trigonal RbNaAsH (space group P3m1, No. 156) by r²SCAN+rVV10 → convex hull distance ΔE_hull 2 meV per atom, cohesive energy 2.29 eV/atom, D_calc 2.96 g/cm3
monoclinic TaV2Mo8 (space group C2/m, No. 12) by r²SCAN → Fermi-level DOS including spin-orbit effects 0.50 per eV per atom
tetragonal K3ZnBr5 (space group I4/mcm, No. 140) by r²SCAN+rVV10 shifted to the HSE06 gap → static refractive index n(0) 1.73, ion-clamped dielectric constant 3.00, 589 nm refractive index 1.76, birefringence Δn at long wavelengths 0.013, birefringence at 589 nm 0.014, Abbe number (ν_d) 35
hexagonal Ca6GaSb2 (space group P-62m, No. 189) by r²SCAN+rVV10 → Ca–Ga nearest-neighbor distance 3.11 Å, Ca–Sb nearest-neighbor distance 3.14 Å
cubic Y2ZnO4 (space group Fd-3m, No. 227) by r²SCAN → average atomic basin volume of yttrium from Bader analysis 12.1 Å^3, average atomic basin volume of zinc from Bader analysis 12.6 Å^3, average atomic basin volume of oxygen from Bader analysis 15.6 Å^3
AgAsO3 (space group C2/m) by r²SCAN → electron effective mass along [010] 0.29 m_0, electron effective mass along [001] 0.29 m_0, effective mass of electrons normal to the (100) plane 0.32 m_0
monoclinic C14H9Cu2N5S2 (space group P21, No. 4) by r²SCAN+rVV10 → Cu 3d PDOS per atom integrated over occupied states 9.7, barycentre of the filled part of the Cu 3d band referenced to the valence band edge E_v -1.39 eV, C 2p PDOS per atom integrated over occupied states 2.5, barycentre of the filled part of the C 2p band referenced to the valence band edge E_v -6.10 eV, N 2p PDOS per atom integrated over occupied states 3.5, barycentre of the filled part of the N 2p band referenced to the valence band edge E_v -5.85 eV
tetragonal Zr8Pd3Ag (space group P4/mmm, No. 123) by r²SCAN → Im ε_inter at ħω = 3 eV 13, Im ε_inter at ħω = 5 eV 9.4
orthorhombic TiNbPtAl (space group Pmmm, No. 47) by r²SCAN → plasma frequency 5.33 eV, root-mean-square Fermi velocity 5.26 ×10⁵ m/s, ρλ 9.54 ×10⁻¹⁶ Ω m², ω_p,min 4.43 eV, highest plasma frequency ω_p in any direction 6.15 eV, resistivity scaling figure of merit ρλ for the best axis 7.40 ×10⁻¹⁶ Ω m²
orthorhombic SrMgZn2In (space group Imm2, No. 44) by r²SCAN → ε′(633 nm) -3.8, imaginary part of the relative permittivity at 633 nm 18
monoclinic Na2Pa2HfSe6 (space group C2/m, No. 12) by r²SCAN+rVV10 → net magnetic moment μ 0.00 μB/atom
tetragonal CaMg9Ag2 (space group I41/amd, No. 141) by r²SCAN → Im ε_inter at ħω = 0.5 eV 119, Im ε_inter at ħω = 0.75 eV 77, Im ε_inter at ħω = 1 eV 54, Im ε_inter at ħω = 1.25 eV 38, Im ε_inter at ħω = 1.5 eV 26, Im ε_inter at ħω = 2 eV 13
tetragonal AgGaGeS4 (space group I-4, No. 82) by r²SCAN → bulk/shear modulus ratio 2.14, longitudinal elastic wave velocity (v_l) 4.07 km s⁻¹, transverse speed of sound 2.18 km s⁻¹, average speed of sound 2.44 km s⁻¹, characteristic Debye temperature Θ 256 K, κ_L,min 0.58 W m⁻¹ K⁻¹
tetragonal Sr2Ni3IrAs4 (space group P-4m2, No. 115) by r²SCAN → compression modulus 105 GPa
monoclinic Sr8PtP2 (space group C2/m, No. 12) by r²SCAN → elastic stiffness constant C46 1.5 GPa
cubic ZrRu3B (space group Pm-3m, No. 221) by r²SCAN → mean atoms-in-molecules (AIM) charge on Zr 1.76 e, mean atoms-in-molecules (AIM) charge on Ru -0.49 e, mean atoms-in-molecules (AIM) charge on B -0.28 e
orthorhombic Cd3(BO3)2 (space group Pnnm, No. 58) by r²SCAN → mean atoms-in-molecules (AIM) charge on Cd 1.37 e, mean atoms-in-molecules (AIM) charge on B 2.40 e, mean atoms-in-molecules (AIM) charge on O -1.49 e
half-Heusler ScNiSb by r²SCAN → dE_g/dP 4.0 meV/GPa, computed band-gap deformation potential dE_g/d ln V -0.45 eV, computed dE_g^dir/d ln V -1.77 eV, bulk modulus 113 GPa
hexagonal V3SiC2 (space group P63/mmc, No. 194) by r²SCAN → average imaginary part of the interband relative permittivity (800–2500 nm) 37
monoclinic Ag2CoCr2S6 (space group C2/m, No. 12) by r²SCAN → magnetization 0.27 T, spin polarization of the density of states at the Fermi level 91 %
rhombohedral Ba8SbP3Br4 (space group R-3m, No. 166) by r²SCAN+rVV10 → Ba 5p PDOS per atom integrated over occupied states 6.0, barycentre of the filled part of the Ba 5p band referenced to the valence band edge E_v -12.99 eV, Sb 5s PDOS per atom integrated over occupied states 1.8, barycentre of the filled part of the Sb 5s band referenced to the valence band edge E_v -7.19 eV, Sb 5p PDOS per atom integrated over occupied states 5.0, barycentre of the filled part of the Sb 5p band referenced to the valence band edge E_v -0.36 eV
trigonal CoAuSb2 (space group P-3m1, No. 164) by r²SCAN → volume dependence of the magnetic moment, ∂ln m/∂ln V 7.23, bulk modulus 96.5 GPa
rhombohedral YCu9In2 (space group R-3m, No. 166) by r²SCAN → Im ε_inter at ħω = 3 eV 9.5, Im ε_inter at ħω = 5 eV 6.8
tetragonal YPd5P (space group P4/mmm, No. 123) by r²SCAN → ε′(633 nm) 3.9, imaginary part of the relative permittivity at 633 nm 29